Calculated properties

Task: estimate the DFT (r2SCAN) result for ordered BeSn0.5Si0.5P2 (space group I-4, #82).
Answer: volume 18.2 Å³ per atom

Task: estimate the DFT (r2SCAN) result for orthorhombic Eu2TiO5 (T/K = 300).
Answer: median speed of heat-carrying phonons along the highest-κ direction 2.6 km/s and median heat-carrier lifetime in the most thermally conductive direction 15 ps

Task: estimate the r2SCAN+SOC result for p-type transport in FeRuTe4 (space group P2/m, #10) (remark: The undoped crystal's own electrons and holes change the coefficient by 10 μV/K or more up to 10¹⁹ per cm³ at 600 K and up to 10²⁰ at 900 K, and the second set's often at heavier doping and lower temperature too. Those values hang on the gap, and on giving electrons and holes the same relaxation time. r2SCAN usually makes a gap too narrow).
Answer: Seebeck coefficient α for a doping density of 1e+18/cm³ at 600 K 226 μV/K, Seebeck coefficient α for a doping density of 1e+19/cm³ at 600 K 326 μV/K, Seebeck coefficient α for a doping density of 1e+20/cm³ at 600 K 169 μV/K and Seebeck coefficient α for a doping density of 1e+21/cm³ at 600 K 72 μV/K

Task: estimate the HSE06+SOC result for CB electrons in Ca2HfSnO6 (space group P21/c, #14).
Answer: Seebeck coefficient α for a doping density of 1e+18/cm³ at 600 K -571 μV/K, Seebeck coefficient α for a doping density of 1e+19/cm³ at 600 K -377 μV/K, Seebeck coefficient α for a doping density of 1e+20/cm³ at 600 K -207 μV/K and Seebeck coefficient α for a doping density of 1e+21/cm³ at 600 K -87 μV/K

Task: estimate the DFT (r2SCAN) result for diarsenic pentoxide (As2O5) (space group P41212, #92) (T/K = 300).
Answer: lattice contribution to the thermal conductivity 5.0 W/(m·K), phonon thermal conductivity of the isotopically pure crystal 5.1 W/(m·K), lattice thermal conductivity at a grain size of 100 nm 3.9 W/(m·K), lattice thermal diffusivity 2.2 mm²/s, CV per unit volume 2.30 MJ/(m³ K) and heat-capacity-weighted anharmonic phonon linewidth as a percentage of frequency 1.9

Q: What does r2SCAN+U give for VB4O7 (space group Cmcm, #63)?
A: The one-dimensional rms displacement of V atoms at 0 K is 0.039 Å, the one-dimensional rms displacement of B atoms at 0 K is 0.048 Å and the one-dimensional rms displacement of O atoms at 0 K is 0.047 Å.

Q: What does r2SCAN+SOC give for CB electrons in cubic hafnium dioxide (space group Fm-3m, #225)?
A: The max. power factor/τ (Seebeck magnitude ≥ 100 μV/K, T = 300 K) is 14 ×10¹⁰ W/(m K² s).

Q: What does DFT (r2SCAN) give for ZrRh3B (space group Pm-3m, #221)?
A: The one-dimensional rms displacement of Zr atoms at 298 K is 0.071 Å, the one-dimensional rms displacement of Rh atoms at 298 K is 0.073 Å and the one-dimensional rms displacement of B atoms at 298 K is 0.070 Å.